{"formula": "Fe2Sc2Mo2O13", "sg": "P312", "xc": "r2SCAN", "remark": "the magnetic order is undecided", "total magnetic moment per atom [Bohr magnetons per atom]": 0.11}
{"formula": "Ba₃FeTa₂O₉", "sg": "P3̄m1", "xc": "r2SCAN+U", "mean atomic volume [Å³/atom]": 13.9}
{"formula": "RbTl₅O₃", "sg": "P31m", "xc": "r2SCAN+rVV10", "ρ_calc [g/cm³]": 9.07, "E_hull (compound itself excluded from the hull) [meV atom⁻¹]": -7, "cohesive energy [eV atom⁻¹]": 3.18}
{"formula": "NaCuZrS₃", "sg": "Cmcm", "xc": "PBE", "E_form [eV atom⁻¹]": -1.22}
{"formula": "YGaTe₂", "sg": "R3̄m", "xc": "r2SCAN+D4", "total magnetic moment per atom [Bohr magnetons per atom]": 0.00}
{"formula": "Sr2CoSbO6", "sg": "P-1", "xc": "PBE", "E_form [eV atom⁻¹]": -1.91}
{"formula": "LuInN₂", "sg": "R3̄m", "xc": "G0W0 with the Wannier-Mott model (from r2SCAN)", "lowest direct exciton energy (G0W0+BSE) [eV]": 2.71}
{"formula": "BiMnVO₅", "sg": "P1̄", "xc": "r2SCAN+U+rVV10", "ρ_calc [g/cm³]": 5.96, "E_hull (compound itself excluded from the hull) [meV atom⁻¹]": -20}